Simulation summary

compound	space group	functional	volume per atom [Å^3/atom]
Mn(BF₄)F	C2/c	r²SCAN+U	13.1